Simulation summary

Task: estimate the DFT (PBEsol) result for BaYCa2Pt (P4/mmm).
Answer: volume 35.6 Å³ per atom